Simulation summary

* In2TeS4 in I4/m, no. 87, neutral vacant indium site (Va_In), supercell size: 28 atoms: vdW-DF2 calculated widest gap near the Fermi level 1.220 eV, calculated gap between filled and empty levels 0.052 eV
* M-type LuTaO4 in C2/c, La substituting for Lu, 1 in 4: LAK calculated widest gap near the Fermi level 4.820 eV, calculated gap between filled and empty levels 4.820 eV
* GaI2 in C2/m, no. 12, neutral vacant gallium site (Va_Ga), supercell size: 24 atoms: DFT (LDA) calculated widest gap near the Fermi level 0.954 eV, calculated gap between filled and empty levels 0.000 eV
* Na2HSI in P21/m, no. 11, neutral vacant sodium site (Va_Na) (7-fold site), supercell size: 40 atoms: TASK calculated widest gap near the Fermi level 6.122 eV, calculated gap between filled and empty levels 0.000 eV